## AgPdCaBa [R3m]
r2SCAN results
mean Bader basin volume (Ba): 31.5 Å³
mean Bader basin volume (Ca): 16.3 Å³
mean Bader basin volume (Pd): 36.8 Å³
mean Bader basin volume (Ag): 35.6 Å³

## RhCr₃S₆ [R3̄]
r2SCAN results
site moments (Rh): 0.10 μB

## AuPt₂Sr₂ [Immm]
r2SCAN results
wavelength (dip in reflectance): 410 nm
reflectance (dip in reflectance): 37 %

## NaBaP3O6N3H3 [C2/m]
r2SCAN results
mean electron mass: 0.52 m_e